First-principles data

hydroxylated wurtzite ZnO(10-10), with 3.0 terminal OH, 3.0 bridging OH and 3.0 H2O per nm², N atom (in C6H18N3Zr; bonded to 2 C and Zr; one of 3 alike) of the adsorbed product of the step O-H* + Zr(NMe2)4 → O-Zr(NMe2)3* + HNMe2, coverage 0.75 per nm²
functional: r2SCAN on r2SCAN+rVV10 geometries
remark: the product may have lower forms
net Bader charge of the nitrogen atom in the ground state: -1.30 e
QTAIM charge of N in the presence of the core hole, including the hole's charge: -1.21 e
adsorbate Bader electron gain in the core-hole state (overstates charge transfer): 0.12
full span of initial-state N 1s XPS shifts within the set of like atoms (highest − lowest): 0.12 eV

a-InGaZnO (In:Ga:Zn = 4:1:1), O vacancy (charge +1; the missing O was bonded to 2 In, 1 Ga and 1 Zn; nearest metals Zn at 1.9 Å, Ga at 2.0 Å, In at 2.5 Å, In at 2.7 Å and Ga at 3.2 Å)
functional: HSE06 on r2SCAN geometries
remark: not checked against measurements; a learned potential made the glass; the structure isn't a minimum in HSE06; this form is never the stable one in HSE06
rms EPR linewidth ΔB_rms (whole pattern, In, Ga and H hyperfine structure): 48.9 mT
standard deviation σ of the entire In, Ga and H hyperfine pattern in ESR after removing the nucleus with the largest contribution: 6.7 mT
spin PR (fraction of the ~170-atom supercell): 0.042

Si₃H₈* → SiH₃SiHSiH₃* + H* on Co/Si-terminated CoSi(100) with 1.3 iPr-amd per nm², 1.56 nm² cell, iPr-amd: N,N'-diisopropylacetamidinate
functional: harmonic transition-state theory on optB88-vdW//rev-vdW-DF2
remark: the same calculation in rev-vdW-DF2 missed its lab check on clean surfaces' barriers
log₁₀(k_−1/s⁻¹), reverse step, per site with θ = 1 for each reacting adsorbate, T = 300 °C: 12.8
log10 of the reactive sticking coefficient at 300 °C, neglecting site blocking by the layer: 0.0

MgO, nearest-neighbor N_O–Na_Mg pair, charge -1, spin 1/2, about C4v symmetry, nucleus: Mg with 5 O at 2.05 to 2.11 Å and 1 N at 2.10 Å, 2.1 Å from the atom with the most spin
functional: PBEsol on HSE06 geometries
e²qQ/h for ²⁵Mg: -0.13 MHz
net unpaired spin inside the atomic Voronoi polyhedron: 0.046 electrons

Ru(0001) slab with H adatoms in threefold fcc sites at full monolayer coverage, C atom (bonded to 3 H and Al; one of 2 alike) of intact adsorbed AlHMe2, 0.99 nm⁻² coverage
functional: RPBE ΔSCF on r2SCAN+rVV10 geometries
remark: its lab check passed, but had no case like this; a bond of the surface opens
C 1s binding energy (referenced to the Fermi level, calibrated to one measured line): 282.89 eV

bare W(110), band of the symmetric W-O stretch of O bonded to Mo and two W (mixed with the Mo-O stretch of O bonded to Mo and two W; one mode per cell) at the reacting site after the step MoO2Cl2 → MoO2Cl* + Cl*, 1.1 nm² cell
functional: rev-vdW-DF2
remark: the product may have lower forms
mean bond distance of the stretching bonds: 2.085 Å

a-SiBCN containing 8 at.% H (Si₂₈B₂₄N₅₄C₈H₁₀ cell), reaction B-C + CH3OH → B-OCH3 + H-C of one molecule with one B-C bond, at one representative 1.55 Å B–C bond, attacked B coordinated by 2 N and 1 C, leaving C by 2 B and 2 Si at 99°, 111° and 118° to that bond
functional: rev-vdW-DF2 on r2SCAN+rVV10 geometries
remark: barely checked against measurements; the glass is a bond-switching model; this glass's gap and easiest reactions may be those of defects; probably about 0.2 eV too low, to judge by coupled cluster on molecules
TS energy (relative to the isolated molecule and bare glass): 1.68 eV
activation energy Ea from the lowest-energy pre-reaction state at the bond: 2.39 eV

amorphous Ga-Zn-O with Ga:Zn = 1:5, Zn atom (with a share of the trapped electrons; neighbours O at 1.96, 1.98 and 2.23 Å; nearest metal Zn at 2.42 Å; 2.22 Å from the defect) at interstitial H (charge -1; as a hydroxyl; nearest metals Zn at 2.2 Å, Zn at 2.3 Å, Zn at 2.3 Å, Zn at 2.4 Å and Zn at 2.5 Å)
functional: r2SCAN
remark: such values missed their lab check; a learned potential made the glass; it may ionize in a larger cell; metals trap two of the electrons, and in HSE06 such forms are almost never as stable as charge +1
⁶⁷Zn NMR quadrupolar coupling parameter C_Q: 25.8 MHz
electric-field-gradient (EFG) asymmetry η: 0.73

amorphous Ga-Zn-O with Ga:Zn = 5:1, Ga atom (neighbours O at 1.83, 1.88, 1.89 and 1.91 Å; nearest metal Ga at 3.00 Å; 2.52 Å from the defect) at an O vacancy (charge +2; the missing O was bonded to 3 Ga; nearest metals Ga at 2.2 Å, Ga at 2.5 Å, Ga at 2.6 Å, Ga at 3.1 Å and Zn at 3.1 Å)
functional: r2SCAN
remark: not checked against measurements; a learned potential made the glass; without the cell's charged background, about 0.2 eV higher per unit of positive charge; with the core hole its sign may differ
ΔEB(Ga 1s, initial state) with respect to the pristine-film Ga average: 0.69 eV
initial-state Ga 1s core-level binding energy shift relative to the same atom in the defect-free structure: 0.75 eV

amorphous In-Ga-O with In:Ga = 1:1, O atom (bonded to 2 In and 2 Ga; 2.85 Å from the defect) at an O vacancy (charge 0; the missing O was bonded to 3 In and 1 Ga; nearest metals Ga at 1.5 Å, In at 2.0 Å, In at 2.4 Å, In at 2.5 Å and Ga at 3.5 Å)
functional: HSE06 on r2SCAN geometries
remark: such values missed their lab check; a learned potential made the glass
¹⁷O C_Q: -3.24 MHz

zircon-type ZrSiO₄, Cu_Zr
functional: r2SCAN with HSE06 band edges
remark: less sure for a partly filled d or f shell; an unsure finite-size correction; the host's gap may be too narrow; this method missed its lab check
(2−/3−) CTL above the VBM: 4.89 eV
(2−/3−) CTL below the CBM: 1.56 eV

amorphous InGaZnO4 with 6.9 OH per nm², band of the bend of OH bonded to Ga (one mode per cell) at the reacting site after the step O-Si(SiCl3)Cl2* + H2O → O-Si(SiCl3)Cl(OH)* + HCl (earlier: Si2Cl6 binds at O-H and loses Cl as HCl; SiCl3 = trichlorosilyl), 1.2 nm² cell
functional: rev-vdW-DF2
remark: not checked against measurements; one small patch, and a learned potential made the glass; the product may have lower forms
absolute IR intensity A per cell (E-field perpendicular to the surface): 2.3 km/mol

surface-hydroxylated m-HfO₂(001) (7.6 OH_br/nm²), C atom (in C11H24N3Zr; bonded to 3 H and N; one of 5 alike) of reacted ZrCp(NMe2)3 (turned into C11H24N3Zr (with H from the slab, on Hf and O)), 0.95 nm⁻² coverage
functional: PBEsol ΔSCF on r2SCAN+rVV10 geometries
remark: its lab check passed, but had no case like this; other products may be lower
binding energy Eb of the carbon 1s level with respect to the vacuum level of the surface without adsorbates (calibrated to one measured line): 290.71 eV

the reaction Si3H8* → SiH3SiH2SiH2* + H* on Si-terminated Mo3Si(110) precovered with 3.0 CO per nm², 1.35 nm² cell
functional: r2SCAN+rVV10//rev-vdW-DF2
remark: the same calculation in rev-vdW-DF2 missed its lab check on clean surfaces' barriers; it may split as it lands
barrier height from the adsorbed reactant to the transition state: 0.25 eV

Mo(OH)Cl₄* + H* → MoCl₄* + H₂O* reaction on the tetragonal polymorph of MoSi₂, (110) surface, Mo/Si-terminated
functional: harmonic transition-state theory on rev-vdW-DF2
remark: this method missed its lab check on barriers; the saddle is only one stage's, and another may be higher; DFT didn't follow the whole path
200 °C forward rate constant per site at unit coverages, log10(k/s⁻¹): 1.1
300 °C forward rate constant per site at unit coverages, log10(k/s⁻¹): 3.2
400 °C forward rate constant per site at unit coverages, log10(k/s⁻¹): 4.6
log₁₀(k_−1/s⁻¹), reverse step, per site with θ = 1 for each reacting adsorbate, T = 300 °C: 3.9

rutile GeO2 (space group P42/mnm), Si on Ge's site next to Si on Ge's site, charge 0
functional: r2SCAN
net atomic charge from Bader analysis for one O atom 0.7 Å from the center of the defect: -1.50 e
q_Bader(O) averaged over 3 atoms 2.1 Å from the defect center: -1.41 e
q_Bader(O) averaged over 2 atoms 2.5 Å from the defect center: -1.39 e
q_Bader(Ge) averaged over 2 atoms 2.6 Å from the defect center: 2.57 e
q_Bader(O) averaged over 3 atoms 2.8 Å from the defect center: -1.41 e
net atomic charge from Bader analysis for one O atom 3.4 Å from the center of the defect: -1.40 e

GaN, nearest-neighbor Mn_Ga–Zn_Ga pair, charge 0, spin 3/2, about Cs symmetry, nucleus: Ga with 4 N at 1.94 to 1.95 Å, 3.22 Å from the atom with the most spin, mean of 2 alike
functional: PBEsol on HSE06 geometries
⁶⁹Ga quadrupole coupling constant: 4.57 MHz
net unpaired spin inside the atomic Voronoi polyhedron: 0.017 electrons

prereaction complex for gas-phase formation of Hf(OH)₄ and CH₃OH from Hf(CH₃O)(OH)₃ and H₂O by protonolysis, S = 0
functional: r2SCAN-D4//ωB97X-D3(BJ)
remark: not checked against measurements
relative enthalpy at 298 K (vs. separated reactants): -54.2 kJ/mol

(010) YF₃ surface, reaction Y* + 3 F* + 2 HI(g) → Y vacancy + YFI2(g) + 2 HF(g) at a top Y atom (originally bonded to 8 F), 1.66 nm² supercell
functional: rev-vdW-DF2//r2SCAN+rVV10
remark: r2SCAN+rVV10 missed its lab check on which materials etch
overall reaction energy per removed atom: 5.91 eV

m-ZrO₂(-111) fluorinated to 18.0 F per nm², reaction Zr* + 4 F* + 4 HI(g) → Zr vacancy + ZrI4(g) + 4 HF(g) at a top Zr atom (originally bonded to 6 F; already out on the surface, 6.4 Å from its lattice site), reconstructed surface, 1.33 nm² cell
functional: ωB97M-V//r2SCAN+rVV10
remark: r2SCAN+rVV10 missed its lab check on which materials etch; the surface has many rebuilt forms, and lower ones may exist; the surface is metastable, as it has a lower form
overall reaction energy per removed atom: 3.92 eV

amorphous Ga-Zn-O with Ga:Zn = 1:1, Zn atom (neighbours O at 1.95, 1.99, 2.11 and 2.26 Å; nearest metal Ga at 3.04 Å; 3.37 Å from the defect) at an O vacancy (charge +2; the missing O was bonded to 2 Ga and 2 Zn; nearest metals Ga at 1.8 Å, Ga at 2.0 Å, Zn at 2.1 Å, Zn at 2.6 Å and Zn at 3.4 Å)
functional: LAK ΔSCF on r2SCAN geometries
remark: not checked against measurements; a learned potential made the glass; without the cell's charged background, about 0.2 eV higher per unit of positive charge
Zn 2p binding energy relative to the average for zinc in the defect-free film: 0.83 eV

Y- and Nb-codoped o-HfO₂ (Pca2₁), Y at 6.25% and Nb at 6.25% of the cation sublattice, (001) film with εxx = εyy = -2% in the film plane, one Hf₂₈Y₂Nb₂O₆₄ SQS supercell, homogeneous reversal via space group Pbcm, O atoms traversing the cation planes
functional: LDA
remark: the same calculation in r2SCAN+rVV10 missed its lab check; real films switch at far lower fields
intrinsic coercive field for forward switching, from the steepest slope of the energy path: 21.9 MV/cm
backward-switching intrinsic Ec, from the steepest gradient of the energy–polarization path: 22.8 MV/cm

decomposition of surface-bound SiH₂Cl₂ to surface-bound SiH₂Cl and Cl on Si-terminated CoSi₂(111) bearing a Cp precoverage of 4.0 per nm², supercell area of 1.49 nm²
functional: harmonic transition-state theory on r2SCAN+rVV10//rev-vdW-DF2
remark: the same calculation in rev-vdW-DF2 missed its lab check on clean surfaces' barriers; the layer has a lower arrangement that the search missed; the barrier may be too low, as DFT didn't follow the whole path
200 °C forward rate constant, log10(k/s⁻¹): -6.1
300 °C forward rate constant, log10(k/s⁻¹): -2.8
400 °C forward rate constant, log10(k/s⁻¹): -0.4
log10 of the reactive sticking coefficient at 300 °C, neglecting site blocking by the layer: -14.9

α-cristobalite SiO2(101) with 4.9 single silanols per nm², band of the Si-O stretch of OH bonded to Si (mixed with the motion of the slab's own bonds; the lower in wavenumber of 2 such; one mode per cell) at the reacting site before the step O-HfI3* + H2O → O-HfI2(OH)* + HI (earlier: HfI4 binds at O-H and loses I as HI), 1.6 nm² cell
functional: rev-vdW-DF2
remark: not checked against measurements
absolute IR intensity A per cell (E-field perpendicular to the surface): 13 km/mol